Calculated properties

1. atomic Si adsorbed on Ru/Si-terminated CsCl-type RuSi(110) precovered with 6.2 P per nm², 0.97 nm² cell: rev-vdW-DF2 shortest silicon-silicon bond from adsorbate to surface 2.32 Å, minimum bond length from adsorbed-species silicon to surface ruthenium 2.57 Å